Computed values

Q: What does DFT (PBEsol) give for a cluster of 2 Ir atoms on the clean Ti termination of TiN(111) (most stable configuration found, no reaction with the surface) (remark: the same calculation in r2SCAN+rVV10 missed its lab check; includes a change of the slab's own moment; the slab's magnetism may be an artefact)?
A: The energy per metal atom referenced to the bulk phase of the metal is -0.26 eV and the cohesive energy per atom of the adsorbed cluster, including its bonding to the surface, vs. free atoms (positive = bound) is 8.64 eV.

Task: estimate the rev-vdW-DF2 result for 2-atom Co nucleus on H-terminated Si(111) (1 H per top Si) (putative ground state, reactive adsorption included) (remark: the same calculation in r2SCAN+rVV10 missed its lab check; it reacts with the surface, and a lower structure may well be missing).
Answer: energy per metal atom referenced to the bulk phase of the metal 1.56 eV and cohesive energy per atom of the adsorbed cluster, including its bonding to the surface, vs. free atoms (positive = bound) 3.61 eV

Task: estimate the RPBE result for cluster of 4 Pd atoms on Mo(110) (most stable configuration found, no reaction with the surface) (remark: the same calculation in r2SCAN+rVV10 missed its lab check; this method wrongly makes the bulk metal magnetic).
Answer: energy per metal atom referenced to the bulk phase of the metal -0.72 eV

Q: What does DFT (PBEsol) give for a 3-atom Mo cluster on monolayer 1T-PtSe2 (lowest form found, unreacted with the surface) (remark: the same calculation in r2SCAN+rVV10 missed its lab check; rests on an intact structure that is metastable against reacting with the surface; a lower structure may have been missed; the flat form isn't level)?
A: The energy per metal atom referenced to the bulk phase of the metal is 3.08 eV and the cohesive energy per atom of the adsorbed cluster, including its bonding to the surface, vs. free atoms (positive = bound) is 4.04 eV.